First-principles data

At the r²SCAN level, Li5RhO4 [C2/m] shows a D_calc of 3.390 g/cc, an average nearest-neighbor distance of 1.945 Å, a lattice constant a of 4.691 Å, a lattice constant b of 9.264 Å, a lattice constant c of 4.680 Å and an angle between the a and c axes of the conventional cell of 103.7 deg.
At the LDA level, YAg2Pb2 [I4/mmm] shows a DOS within ~0.2 eV of EF of 0.374 states/eV per atom.
At the GGA-PBEsol level, Ti2Pd2Co2ZnAl [P-4m2] shows a formation energy from the elements of -0.5 eV atom⁻¹.
According to LDA, CsRbLi2Br4 [Imm2] (+1.2% shear strain between [100] and [010]) has a calculated smallest valence-to-conduction band gap at the same k-point of 3.940 eV.
According to rVV10, C8H10 [Pbca] ((100) in-plane biaxial strain of -3%) has a min. optical phonon freq. at Γ (imag. as negative) of 19.28 cm⁻¹.
At the GGA-PBEsol level, VCo [Pm-3m] (+1.5% uniaxial strain along [111]) shows an orbital magnetic moment of the most magnetic element of 0.037 μB, an E_strained − E_unstrained of 2.130 meV atom⁻¹ and a uniaxial stress (tension positive) of 3.875 GPa.
At the PET-OMat-S (machine-learned potential) level, Pb6S2SeTe3 [Pmmm] shows a formation energy from the elements of -0.4 eV atom⁻¹.
At the HSE06+BSE level, mercury(II) cyanamide [P21/c] shows a binding energy of the first direct exciton of 0.596 eV and a n_BSE(589 nm) of 2.272.
At the HSEsol level, cobalt disilicide [Pnnm] shows a calculated E_gap of 0.0 eV.
At the MACE-MPA-0 (machine-learned potential) level, Rh3AgCu2Al2 [Pmmm] shows a min. optical phonon freq. at Γ (imag. as negative) of 84.06 cm⁻¹.
According to HSE06, TlGeBiI6 [P312] has a calculated E_gap of 2.4 eV.
According to GFN1-xTB (tight binding), a 2D sheet of tungsten disulfide (-1% in-plane biaxial strain) has a min. optical phonon freq. at Γ (imag. as negative) of 311.6 cm⁻¹.
According to GGA-PBEsol, Ge13Si3 [R3m] has a formation energy from the elements of 0.0 eV atom⁻¹.
According to rev-vdW-DF2+U, Sr2FeTaO6 [P4/mmm] ((001) in-plane biaxial strain of +1%) has a maximum spin magnetic moment on a single atom of 4.295 μB.
According to PET-OMat-S (machine-learned potential), Ca2CoAu3 [C2/m] has a formation energy from the elements of -0.4 eV atom⁻¹.
According to mBJ, SbNS2F6 [C2/m] (at a pressure of 2 GPa) has a calculated smallest valence-to-conduction band gap at the same k-point of 3.091 eV.
At the r²SCAN level, Al8SiCN4S2 [Amm2] (-3% uniaxial deformation along [100]) shows a DOS within ~0.4 eV of EF of 0.106 states/eV per atom, an E_strained − E_unstrained of 7.848 meV atom⁻¹ and a uniaxial stress (tension positive) of -5.374 GPa.
At the MACE-MPA-0 (machine-learned potential) level, TiPdSi [P63mc] (remark: doubtful: it relaxed to a cell whose proportions differ from the given one's by over 8%) shows a Hill-averaged shear modulus GH of 49.36 GPa, a VRH Young's modulus of 130.0 GPa, an energy difference ΔE with respect to the Pnma phase of 101.7 meV atom⁻¹, an isotropic Poisson ratio (VRH) of 0.317, an aggregate compressional wave velocity VP of 5.215 km/s and a S-wave velocity of the polycrystalline material of 2.702 km/s.
At the GGA-PBEsol level, RaAg2SiS4 [I222] (under +2.4% shear between [010] and [001]) shows a conduction-band effective mass of 0.25 m0.
At the SevenNet-l3i5 (machine-learned potential) level, Zr5C4O [R-3m] shows a volume of 13 Å³ per atom.
At the LDA level, trirutile magnesium tantalate shows a directionally averaged hole effective mass (harmonic mean) of 1.984 m0.
According to GGA-PBEsol, Fe6Ga2N [Fm-3m] has a calculated E_gap of 0.0 eV.
According to r2SCAN+D3(BJ), C6H6N2O2Te [P-1] (at 1.5 GPa) (remark: doubtful) has a conduction-band effective mass of 2.36 m0.
According to MACE-MPA-0 (machine-learned potential), CoNi2 [Cmcm] has a volume of 11 Å³ per atom.